Calculated properties

## tetragonal nickel niobate (NiNb2O6) in P4_2/mnm, tetragonal
spin-polarised G₀W₀@r2SCAN (with r2SCAN+U's spin-orbit coupling added) results
splitting of the conduction edge between the spins by G0W0 from r2SCAN with spin-orbit coupling: 0.00 eV
band gap by G0W0 from r2SCAN with spin-orbit coupling: 2.90 eV
margin from the conduction edge up to the lowest empty d level by G0W0 from r2SCAN with spin-orbit coupling: 0.00 eV